First-principles data

(111) face of bare aluminum, ordered monolayer of the carboxylic acid C7H5F9O2 (R-COOH → RCOO* + ½ H2, R = 1H,1H,2H,2H-perfluorohexyl), Γ = 2.9 molecules nm⁻², 1/cell
functional: rev-vdW-DF2
remark: this kind of calculation missed its lab check; such changes were mostly too negative; a thicker slab binds a little more weakly
change in work function on coating: -0.53 eV

near-interface B_C–H complex in the SiO$_{2}$/4H-SiC(11$\bar{2}$0) system, 2.2 Å into the 4H-SiC from interface 1
functional: TASK
remark: one site in one model; one charge is only metastable; the same calculation in HSE06 missed its lab check
transition level above valence band of 4H-SiC (0/-1): 3.08 eV

non-crystalline In–Ga–Zn oxide with [In]:[Ga]:[Zn] = 3:1:2, metal with a share of the trapped electrons at an O vacancy holding one H (charge -1; with two electrons trapped on metals)
functional: r2SCAN
remark: such values missed their lab check; a learned potential made the glass; most sites may ionize in a larger cell; some sites aren't minima in HSE06; most sites are probably less stable than at charge +1
size of the quadrupole coupling C_Q of ⁷¹Ga (mean over 6 sites where that is Ga): 17.3 MHz
size of the quadrupole coupling C_Q of ⁷¹Ga (lowest of 6 sites where that is Ga): 12.9 MHz
size of the quadrupole coupling C_Q of ⁷¹Ga (highest of 6 sites where that is Ga): 22.2 MHz
scatter (1σ) of the size of the quadrupole coupling C_Q of ⁷¹Ga (over 6 sites where that is Ga): 3.0 MHz

4H-silicon carbide, Pd-for-Si substitution, 4H polytype, charge -1, spin 3/2, on the hexagonal site of Si, about C3v symmetry, nucleus: C with 3 Si at 1.83 to 1.84 Å and 1 Pd at 2.09 Å, 2.09 Å from the atom with the most spin
functional: r2SCAN on HSE06 geometries
net spin on the atom (in its Voronoi cell): 0.294 electrons

Pd incorporated at one Si lattice site in the surface plane of CoSi(100) with mixed Co–Si termination
functional: r2SCAN+rVV10 on rescaled rev-vdW-DF2 geometries
remark: the same calculation in rev-vdW-DF2 missed its lab check on pure metals; the slab may have a lower magnetic state
segregation energy (from the like site 4.4 Å deep, negative if this site is favored): -0.74 eV

fluorinated anatase TiO2(101), with 5.2 terminal F and 5.2 bridging F per nm², recoil ejection of O from the surface, primary knock-on atom O, 1.99 Å deeper than the outermost atom, 3 O–Ti bonds to the slab, directed along the normal toward vacuum, 1.16 nm² cell, 0 K
functional: HSE06 on r2SCAN geometries
remark: not checked against measurements
frozen-atom removal energy (to take neutral O far away with every atom frozen): 8.23 eV

clean (111) surface of iridium, band of the C-C stretch of CH3 bonded to C (one mode per cell) at the reacting site before the step Et* + H* → C2H6 (earlier: C2H6 dissociates at a bond to H), 1.0 nm² per periodic cell
functional: r2SCAN+rVV10
remark: such values missed their lab check in r2SCAN+rVV10
harmonic wavenumber: 1024 cm-1

bare RuO2(110), ordered monolayer of the thiol C18H38S (R-SH → RS* + H*, R = octadecyl, H* on a surface anion), 3.4 molecules per nm², 2 per cell
functional: r2SCAN+rVV10 on rev-vdW-DF2 geometries
remark: not checked against measurements; r2SCAN+rVV10's magnetism here may be an artefact; without spin, though the layer may be magnetic
reaction energy per molecule (from the uncoated surface and the gas, negative if favourable): -3.67 eV

elementary step SiH$_{3}$OC(CH$_{3}$)(CHC(CH$_{3}$)(O))(ads) → acac(ads) + SiH$_{3}$(ads) on the Ru(10$\bar{1}$1) surface, acac: acetylacetonate
functional: rev-vdW-DF2
remark: this method missed its lab check; the path may rise further; it probably has a faster way to split; only an estimate, as no saddle converged
energy of the transition state relative to the gas-phase reactant: -1.09 eV

HfO$_{2}$ (hafnia) (space group Pca2$_{1}$), N-for-O substitution adjacent to a Ta-for-Hf substitution, charge +1, spin 1/2, on the O site with 3 Hf at a mean 2.10 Å, about C1 symmetry, nucleus: O with 3 Hf at 2.03 to 2.16 Å, 2.68 Å from the atom with the most spin
functional: HSE06
remark: the electron may be partly the host's own
net p spin on the atom (in its PAW sphere): 0.031 electrons

the reaction AlBr2Cl* → AlBr2* + Cl* on Al-terminated D023-ZrAl3(110)
functional: harmonic transition-state theory on optB88-vdW//rev-vdW-DF2
remark: the same calculation in rev-vdW-DF2 missed its lab check on barriers
log10 of the forward rate constant in s⁻¹ (200 °C): 11.7
log10 of the forward rate constant in s⁻¹ (300 °C): 11.9
log10 of the forward rate constant in s⁻¹ (400 °C): 12.0
log10 of the backward rate constant in s⁻¹ (300 °C, per site at unit coverages): 11.2
log10 of the reaction probability per collision from the gas (300 °C): 0.0

amorphous In-Ga-Zn oxide (In:Ga:Zn = 2:1:3), In atom (neighbours O at 2.09, 2.12, 2.18, 2.19 and 2.31 Å; H at 2.06 Å; nearest metal Zn at 3.12 Å; 2.06 Å from the defect) at an O vacancy holding one H (charge 0; as H on metal; the missing O was bonded to 1 In and 2 Zn; nearest metals Zn at 1.9 Å, In at 2.2 Å, Zn at 2.2 Å, In at 2.8 Å and Zn at 3.1 Å)
functional: r2SCAN
remark: a learned potential made the glass; it may ionize in a larger cell; this form is never the stable one in HSE06
net s spin on the atom (in its PAW sphere): 0.002 electrons
net p spin on the atom (in its PAW sphere): 0.004 electrons
net d spin on the atom (in its PAW sphere): 0.003 electrons